Calculated properties

Q: What does DFT-r2SCAN give for Cu₃AgO₄ (space group Pmmm)?
A: The ΔE_f is -0.55 eV atom⁻¹.

Task: estimate the HSE06+D3(BJ) result for SnRe₂S₅Te (space group P3m1) (remark: doubtful: it includes the strain energy of another functional's geometry).
Answer: ΔE_f -0.20 eV atom⁻¹

Task: estimate the v2-sregTM result for BaCuTe₂ (space group P4/nmm) (ε_biax = +0.5% in the (001) plane).
Answer: density of states within about 0.2 eV of the Fermi energy 0.243 states/eV per atom

Q: What does TASK give for BaTiAs₂O₈ (space group P-3)?
A: The energy at which optical absorption first reaches 10 per micrometre is 4.247 eV, the reflectance (589 nm) is 9.628 %, the index of refraction at 589 nm is 1.900, the imaginary refractive index (589 nm) is 0.000, the index of refraction at 193 nm is 2.011 and the imaginary refractive index (193 nm) is 0.478.

Q: What does DFT-r2SCAN give for TiNi3 (space group Fm-3m)?
A: The calculated band gap E_g is 0.00 eV.

Q: What does DFT-PBEsol give for Y₅ScFe₂O₂ (space group Amm2) (lattice fixed to that of Y₅ScGa₂O₂) (remark: doubtful)?
A: The calculated band gap E_g is 0.00 eV.

Q: What does rVV10 give for C₁₂H₄Br₄O₂ (space group P2₁/c) (at 2 GPa) (remark: without LO-TO splitting)?
A: The highest phonon wavenumber at q = 0 (without LO–TO splitting) is 3146 1/cm.

Q: What does SOGGA11 give for AlB2-type BaGa₂ (space group P6/mmm)?
A: The K_0 is 31 GPa.